First-principles data

With DFT (LDA), we obtain for molybdenum manganese gallium selenide (Mo₄MnGaSe₈) (F4̄3m) (-3% biaxial strain in the (111) plane) a DOS near E_F (about ±0.4 eV) of 0.496 states/eV per atom, a spin polarization ratio near the Fermi energy of -54.62 % and a maximum site-projected spin moment of 2.475 μB.
Calculations on magnesium tantalum sulfide (MgTa₂S₄) (Imm2) (at 8 GPa) with hybrid DFT (HSE06) yield a calculated smallest valence-to-conduction band gap at the same k-point of 0.924 eV.
Calculations on C11H24Cl6Tl2Te2 (P-1) with HSE06+D3 yield a calculated E_gap of 3.56 eV.
With hybrid DFT (HSE06), we obtain for ordered CdSe₀.₅S₀.₅ (Pmc2₁) an effective mass of electrons of 0.14 m0.
With MACE-MPA-0 (machine-learned potential), we obtain for zinc tantalum oxide (Zn₂Ta₃O₈) (C2/m) a polycrystalline shear modulus in the Voigt-Reuss-Hill approximation of 27.23 GPa, an E_VRH of 75.34 GPa, a Poisson's ratio (Voigt–Reuss–Hill average) of 0.383, a polycrystalline P-wave velocity of 4.189 km s⁻¹, a polycrystalline transverse sound velocity of 1.822 km s⁻¹ and a Θ_D (elastic) of 264.1 K.
With revTPSS, we obtain for the Cr-Rh-Pb compound CrRh₂Pb (I4/mmm) (+2% biaxial strain in the (001) plane) a magnetization M of 0.00 μB per atom.
With SevenNet-0 (machine-learned potential), we obtain for cubic RbMgF₃ a volume per atom of 14.1 Å³ per atom.
Calculations on potassium osmium aluminum hydride (KOsAlH₆) (P312) with hybrid DFT (HSE06) yield a formation energy from the elements of -0.30 eV per atom.
With PET-OMat-S (machine-learned potential), we obtain for the Fe-Ni-Cu compound FeNi₄Cu₂ (C2/m) a formation energy from the elements of 0.00 eV per atom.
Calculations on half-Heusler TiPtGe (F4̄3m) (+1.5% uniaxial strain along [110]) with DFT (LDA) yield a volume per atom of 17.1 Å³ per atom.
Calculations on magnesium scandium selenide (MgSc₂Se₄) (I4̄) with DFT-PBEsol yield an effective mass of electrons of 1.28 m0.
With MACE-MPA-0 (machine-learned potential), we obtain for Li2Ba2BiSb (Imma) (-1% biaxial strain in the (001) plane) a ΔE vs. the undeformed cell of 1.248 meV per atom and an average of the two in-plane principal stresses (tension taken as positive) of -0.631 GPa.
Calculations on ordered Ta₁.₅Nb₀.₅O₃ (P1̄) (-2.4% uniaxial strain along [100]) with DFT (r2SCAN) yield a maximum first-shell Nb–neighbour separation r_max of 2.321 Å and a mean lateral strain ε_lat of 0.610 %.
With DFT-PBEsol, we obtain for the Mg-La-Ag-Sn compound MgLaAgSn₂ (I4̄m2) a DOS near E_F (about ±0.2 eV) of 0.588 states/eV per atom.
With PET-MAD-S 1.6 (machine-learned potential), we obtain for mercury indium gallium sulfide (HgInGa₄S₈) (P4̄2m) (remark: doubtful: it relaxed to a cell whose proportions differ from the given one's by over 8%) a c44 of 21.54 GPa, a Poisson's ratio (Voigt–Reuss–Hill average) of 0.289, a polycrystalline P-wave velocity of 4.040 km s⁻¹, a polycrystalline transverse sound velocity of 2.201 km s⁻¹ and a Θ_D (elastic) of 257.6 K.
With hybrid DFT (HSE06), we obtain for In₂B₂P₃Sb (R3m) (remark: doubtful) a calculated E_gap of 0.40 eV.
Calculations on the Ta-Nb-Ru-Co compound TaNbRu₃Co₃ (P4̄m2) with r2SCAN+rVV10 (remark: doubtful: it includes the strain energy of another functional's geometry) yield a formation energy from the elements of -0.07 eV per atom.
Calculations on the Ni-In-Sn compound Ni₉InSn₂ (P4/mmm) with MVS yield a magnetization M of 0.09 μB per atom.
Calculations on TlSeS (P2₁/c) (at 1.5 GPa) with rev-vdW-DF2 (remark: doubtful: the cells may differ in a second way, such as a distortion that only some of them made, so their differences needn't come from the stated change) yield a volume change of -9.951 %.
With MACE-MPA-0 (machine-learned potential), we obtain for the W-Pd compound WPd₈ (I4/mmm) a bulk modulus B_0 of 181 GPa.
Calculations on RbB3S5 (P1) with DFT-PBEsol yield a formation energy from the elements of -0.66 eV per atom.
Calculations on In3GaBSb5 (R3m) (-1% uniaxial strain along [0001]) with DFT (r2SCAN) yield a DOS near E_F (about ±0.2 eV) of 0.070 states/eV per atom, a ΔE vs. the undeformed cell of 0.947 meV per atom and a σ (uniaxial, tension positive) of -0.966 GPa.
With RPA@r2SCAN, we obtain for LiCu3 (Pm-3m) a formation energy from the elements of -0.02 eV per atom.
With PBEsol+DMFT, we obtain for FeCo3N (Pm-3m) a largest screened d-shell local moment in the paramagnetic phase of 2.813 μB and a maximum equal-time d-shell moment of 2.937 μB.